Computed values

compound & symmetry & method & ε″ (interband, 0.5 eV) & ε″ (interband, 0.75 eV) & ε″ (interband, 1 eV) & ε″ (interband, 1.25 eV) & ε″ (interband, 1.5 eV) & ε″ (interband, 2 eV) \\
\hline
BaAg3Si & I4mm & r²SCAN & 11 & 40 & 27 & 16 & 18 & 20 \\
Sn$_4$Ir$_2$Ba$_3$ & C2/m, #12 & r²SCAN & 27 & 22 & 19 & 17 & 17 & 13 \\